o-HfO2 in Pca21, no. 29, pair made of H in an interstitial position and substitutional N on the O site, charge -1, spin 1/2, on the O site with 3 Hf at a mean 2.10 Å, about C1 symmetry, nucleus: Hf with 7 O at 2.06 to 2.22 Å, 3.54 Å from the atom with the most spin
functional: HSE06
remark: hardly checked against measurements for such a metal; this charge is never the stable one; the electron may be partly the host's own; the orbital term is left out, and may be large; the isotropic part lacks core polarization
Hf-177 isotropic HFCC: 30.5 MHz
dipolar ¹⁷⁷Hf hyperfine coupling constant T (A∥ = a_iso + 2T): -0.95 MHz